Simulation summary

| compound | space group | system | theory | remark | result |
|---|---|---|---|---|---|
| acid hydrolysis of the Ge–O bond in the GeO₂ cluster model GeCl(OH)₂-OGeH₃ by aqueous H₃O⁺ | - | 3 further explicit waters, etchant at 1 mol/L, associative path | r²SCAN-D4/SMD//B3LYP-D4 | this method missed its lab check | ΔG of the product complex vs. separated reactants (25 °C) 29.2 kJ mol⁻¹ |
| an extra O atom in amorphous TiN | - | in one cell, at the most stable site, with nearby atoms Ti 1.95, Ti 1.99, Ti 2.02, Ti 2.05 Å away | DFT-r2SCAN | a learned potential made the glass | atoms-in-molecules (AIM) net charge on the O atom -1.32 e; approximate partial volume of O 4.4 Å^3; largest displacement of any host atom (here Ti) 1.21 angstrom |
| Mo | Im3̄m, cubic | [11̄1] step on the (110) surface, unreconstructed, one layer high, from the vicinal (3 2 -1) surface with terraces 6.4 Å wide | LDA on rescaled PBEsol geometries | such dipoles came out smaller than the few measured ones | electric dipole moment of one repeat length of step (positive for work function change ΔΦ < 0) 0.172 D |
| amorphous InGaZnO4 (cooled at 3 K/ps) | - | O atom (bonded to 2 In, 1 Ga and 1 Zn; 3.58 Å from the defect) at interstitial H (charge -1; as a hydroxyl; nearest metals Ga at 2.2 Å, In at 2.5 Å, Zn at 2.6 Å, Ga at 2.7 Å and Ga at 2.8 Å) | DFT-r2SCAN | such values missed their lab check; a learned potential made the glass; it may ionize in a larger cell; metals trap two of the electrons, and in HSE06 such forms are almost never as stable as charge +1; includes a lasting rearrangement of the glass | ¹⁷O quadrupole coupling constant (C_Q) 4.41 MHz; ηQ 0.07 |